LiCaSb (Pnma, no. 62) by HSE06 hybrid DFT → calculated electronic band gap 1.2 eV
Pd6Ag3Te (P2_1/m, no. 11) by HSE06 hybrid DFT → calculated electronic band gap 0.0 eV
ZnBeO2 (Pna21) by DD-RSH-CAM with spin-orbit coupling → calculated electronic band gap 6.5 eV
Sr3Ga3NbSi2O14 (P321, no. 150) by G0W0@r2SCAN (with r2SCAN's spin-orbit coupling added) → calculated Eg^dir (G0W0+SOC) 6.28 eV, lowest direct bandgap relative to the fundamental bandgap (one-shot GW with spin-orbit interaction) 0.06 eV
Li2NiGa (F-43m) by r2SCAN meta-GGA → magnetic moment 0.0 μB/atom
BaY2Si3O10 (P2_1/m, no. 11) by r2SCAN meta-GGA → magnetic moment 0.0 μB/atom
VRu4Ga3 (R-3m, no. 166) by r2SCAN meta-GGA → B0 242 GPa
RuSb (Pnma, no. 62) by r2SCAN meta-GGA → net transport spin polarization along the majority-spin direction 0.00 %, min. plasma freq. over all directions 3.09 eV, free-carrier plasma frequency along the direction where it is highest 4.55 eV, resistivity–mean free path product 12.5 10⁻¹⁶ Ω m², (ρλ)_min (best transport axis) 9.2 10⁻¹⁶ Ω m², ρλ along the worst axis 15.9 10⁻¹⁶ Ω m²